tetragonal Ni7SbAs2 (I4/mmm) by r2SCAN => colour CIELAB (L*) 78, colour CIELAB (a*) -2, colour CIELAB (b*) 15, colour CIELAB (C*) 15
tetragonal Mg-Ag-Zn compound Mg3Ag4Zn (I4/mmm) by r2SCAN => colour CIELAB (L*) 82, colour CIELAB (a*) 1, colour CIELAB (b*) -12, colour CIELAB (C*) 12
monoclinic Pt-Cu-Au compound PtCu3Au (C2/c) by r2SCAN => colour CIELAB (L*) 82, colour CIELAB (a*) 1, colour CIELAB (b*) 5, colour CIELAB (C*) 5
Sr3RhIn3Sn2 (P-62m) by r2SCAN => colour CIELAB (L*) 77, colour CIELAB (a*) 2, colour CIELAB (b*) 3, colour CIELAB (C*) 4
hexagonal Ca-Ni compound CaNi5 (P6/mmm) by r2SCAN => colour CIELAB (L*) 82, colour CIELAB (a*) -1, colour CIELAB (b*) 6, colour CIELAB (C*) 6
hexagonal Gd-Ni-Ga compound GdNi2Ga3 (P6/mmm) by r2SCAN => colour CIELAB (L*) 73, colour CIELAB (a*) 5, colour CIELAB (b*) 1, colour CIELAB (C*) 5
tetragonal Ti-Ta-Zn compound Ti2TaZn (P4/mmm) by r2SCAN => colour CIELAB (L*) 77, colour CIELAB (a*) 2, colour CIELAB (b*) 1, colour CIELAB (C*) 2
monoclinic KPbC2O6 (C2/c) by r2SCAN => colour CIELAB (L*) 37, colour CIELAB (a*) -16, colour CIELAB (b*) -3, colour CIELAB (C*) 16
orthorhombic Sr-Ga-Sn compound Sr2GaSn6 (Amm2) by r2SCAN => colour CIELAB (L*) 83, colour CIELAB (a*) 1, colour CIELAB (b*) 5, colour CIELAB (C*) 5
hexagonal Ca-Rh-In-Sn compound Ca3RhIn3Sn2 (P-62m) by r2SCAN => colour CIELAB (L*) 79, colour CIELAB (a*) -2, colour CIELAB (b*) 8, colour CIELAB (C*) 8
Ti4Mo5 (C2/m) by r2SCAN => colour CIELAB (L*) 81, colour CIELAB (a*) 1, colour CIELAB (b*) 1, colour CIELAB (C*) 2
Ti5Os4Be (P4/mmm) by r2SCAN => colour CIELAB (L*) 80, colour CIELAB (a*) 0.00, colour CIELAB (b*) -3, colour CIELAB (C*) 3
monoclinic Cu-Au-Zn compound Cu2AuZn2 (C2/m) by r2SCAN => colour CIELAB (L*) 87, colour CIELAB (a*) 11, colour CIELAB (b*) 14, colour CIELAB (C*) 18
orthorhombic Ca-Cu-Zn compound Ca2CuZn3 (Fmmm) by r2SCAN => colour CIELAB (L*) 86, colour CIELAB (a*) 1, colour CIELAB (b*) -3, colour CIELAB (C*) 4
orthorhombic Pt-Ti-Ga compound Pt2TiGa (Pmmn) by r2SCAN => colour CIELAB (L*) 76, colour CIELAB (a*) 3, colour CIELAB (b*) -1, colour CIELAB (C*) 4
hexagonal Ba-Ni-Al compound BaNi3Al2 (P6/mmm) by r2SCAN => colour CIELAB (L*) 76, colour CIELAB (a*) 6, colour CIELAB (b*) 12, colour CIELAB (C*) 14
SrAg2InAl (Imm2) by r2SCAN => colour CIELAB (L*) 86, colour CIELAB (a*) -3, colour CIELAB (b*) 4, colour CIELAB (C*) 4
monoclinic Na2AuSb2 (sodium gold antimonide) (C2/m) by r2SCAN+rVV10 => colour CIELAB (L*) 69, colour CIELAB (a*) 0.00, colour CIELAB (b*) -4, colour CIELAB (C*) 4
La5CS4 (I4/m) by r2SCAN => colour CIELAB (L*) 48, colour CIELAB (a*) 5, colour CIELAB (b*) -2, colour CIELAB (C*) 6
cubic La-Y compound La7Y (Fm-3m) by r2SCAN => colour CIELAB (L*) 88, colour CIELAB (a*) -1, colour CIELAB (b*) 1, colour CIELAB (C*) 1
monoclinic Ca-Au-Ga compound Ca3Au4Ga7 (C2/m) by r2SCAN => colour CIELAB (L*) 87, colour CIELAB (a*) -1, colour CIELAB (b*) 4, colour CIELAB (C*) 4
Nb6WAl (Amm2) by r2SCAN => colour CIELAB (L*) 83, colour CIELAB (a*) 0.00, colour CIELAB (b*) 7, colour CIELAB (C*) 7
orthorhombic SbSe (Imm2) by r2SCAN+rVV10 => colour CIELAB (L*) 72, colour CIELAB (a*) 2, colour CIELAB (b*) -8, colour CIELAB (C*) 9
orthorhombic Ti2NiB2 (titanium nickel boride) (Cmmm) by r2SCAN => colour CIELAB (L*) 76, colour CIELAB (a*) -1, colour CIELAB (b*) -1, colour CIELAB (C*) 1